Computed values

W_1 on Ru(0001) was studied in r²SCAN+rVV10, where its nearest-neighbour distance to Ru at the preferred adsorption site equals 2.33 Å, its vertical distance above the outermost atom of the clean surface, at the minimum-energy site equals 1.72 Å, its Bader charge q in the most favorable site equals 0.51 e, its abs(ms) of the adatom from Hirshfeld partitioning, lowest-energy adsorption site equals 0.00 μB and its hcp versus fcc hollow energy difference, hcp minus fcc equals -0.500 eV.